β-Ga<sub>2</sub>O<sub>3</sub>, (Li<sub>Ga</sub> + In<sub>Ga</sub>) complex, charge -2, on the Ga site with 6 O at 1.94 to 2.07 Å, atom: Li with 6 O at 1.97 to 2.29 Å, part of the defect | r²SCAN ΔSCF (remark: such values missed their lab check, which had only other elements) | Li 1s XPS chemical shift vs. Li on the Ga site (q = -2): 0.02 eV | Li 1s BE shift due to initial-state effects, relative to the Li-on-Ga defect at q = -2: 0.02 eV | Li 1s XPS shift due to final-state effects (referenced to lithium substituting for gallium in the -2 charge state): 0.00 eV
pristine surface of amorphous HfO<sub>2</sub>, C atom (in C3H9Si; bonded to 3 H and Si; C-Si 1.85 Å; one of 2 alike) of reacted SiMe3Cl (split into C3H9Si (on O) and Cl (on Hf)), adsorbate coverage of 0.84 per nm² | PBEsol ΔSCF on r²SCAN+rVV10 geometries (remark: not checked against measurements; one small patch, and a learned potential made the glass; other products may be lower) | C 1s core-level shift with respect to C bound to 3 H and Si in gaseous trimethylchlorosilane: -1.16 eV
Rh (space group Fm-3m), silicon impurity atom on the (111) facet, Si adsorbed against a close-packed step (type B, triangular microfacet), adatom spacing 8.0 Å along the step, unreconstructed vicinal (332) with 12.3 Å terraces | DFT (PBEsol) | height relative to the unrelaxed step edge: -0.35 Å | signed horizontal distance from the ideal, unrelaxed step edge (downhill positive): 2.03 Å | shortest Si-Rh interatomic distance: 2.31 Å
chlorinated α-Al2O3(0001), with 5.1 terminal Cl and 5.1 bridging OH per nm², recoil ejection of AlCl from the surface, kick along the outward normal to the group fragment of 1 Al and 1 Cl as a whole, which has 3 Al-O bonds to the surface and whose Al lies 2.09 Å below the highest atom, 1.37 nm² cell at 0 K | r²SCAN molecular dynamics (remark: not checked against measurements; a weaker kick already tears the group apart; it probably comes clear as an ion, and the cost of making it neutral is counted; the threshold for a recoil of one of its atoms alone could be quite different) | energy threshold for recoil-induced ejection (E<sub>thr</sub>): 20.1 eV | E<sub>th</sub>(recoil)/E<sub>removal</sub>(frozen atoms): 1.83
Si<sub>2</sub>H<sub>6</sub> adsorbed on the Ru/Si-terminated (110) facet of RuSi with CsCl-type structure at an O precoverage of 13.4 per nm², in-plane cell area 0.97 nm² | optB88-vdW//rev-vdW-DF2 (remark: the same calculation in rev-vdW-DF2 missed its lab check on clean surfaces; the surface itself rearranges; it may split as it lands; an adsorbate has partly split; the layer has a lower arrangement that the search missed; may include a further rebuilding of the surface; it binds differently on the clean surface) | adsorption energy difference from the bare surface (positive if weaker): 2.01 eV
O vacancy close to the o-HfO<sub>2</sub>(100)/a-Al<sub>2</sub>O<sub>3</sub> heterointerface, 0.1 Å from interface 2 in a-Al<sub>2</sub>O<sub>3</sub>, coordinated by 2 Al and 2 Hf | HSE06 hybrid DFT (remark: one site in one model; a metastable level; this method missed its lab check; includes rebonding) | optical charge transition level from +1 to 0 with respect to the VBM of orthorhombic-phase HfO<sub>2</sub>, positive upward: 5.61 eV | relaxation energy after the vertical transition from charge +1 to 0: 1.52 eV | optical charge transition level from 0 to +1 with respect to the VBM of orthorhombic-phase HfO<sub>2</sub>, positive upward: 2.28 eV | relaxation energy after the vertical transition from charge 0 to +1: 1.80 eV | ΔQ between the relaxed geometries of charge states +1 and 0: 5.8 amu^½ Å
hafnon (HfSiO<sub>4</sub>), (H<sub>i</sub> + Si<sub>Hf</sub>) complex, charge +2, spin 1/2, about C1 symmetry, nucleus: O with 1 Si at 1.64 Å and 2 Hf at 2.16 to 2.23 Å, 2.5 Å from the atom with the most spin | r²SCAN on HSE06 geometries | e²qQ/h for ¹⁷O: 2.07 MHz | spin density integrated over the atom's Voronoi cell: 0.140 electrons
molecule of N<sub>2</sub> occupying an interstice in an amorphous oxide of Ga and Zn in the atomic ratio 2:1, average over sites adjacent to voids | DD-PBE0 + transition-state theory with r²SCAN prefactors (remark: a learned potential made the glass; not checked against measurements; a lower hop is often missed; one hop doesn't show how mobile it is) | log10 of the lowest-barrier hop rate per second for N<sub>2</sub> migration, charge 0, at 100 °C: -6.9 | log10 of the lowest-barrier hop rate per second for N<sub>2</sub> migration, charge 0, at 250 °C: -1.4 | log10 of the lowest-barrier hop rate per second for N<sub>2</sub> migration, charge 0, at 400 °C: 1.6